Calculated properties

Q: What does r²SCAN give for an O atom (bonded to 2 In, 1 Ga and 1 Zn; 3.35 Å from the defect) at an O vacancy (charge +2; the missing O was bonded to 1 In, 1 Ga and 1 Zn; nearest metals Zn at 2.0 Å, In at 2.3 Å, Ga at 2.5 Å, Zn at 3.1 Å and In at 3.3 Å) in amorphous InGaZnO4 (cooled at 270 K/ps) (remark: not checked against measurements; a learned potential made the glass; without the cell's charged background, about 0.2 eV higher per unit of positive charge; with the core hole its sign may differ)?
A: The ΔEB(O 1s, initial state) with respect to the pristine-film O average is -0.04 eV and the initial-state O 1s core-level binding energy shift relative to the same atom in the defect-free structure is 0.04 eV.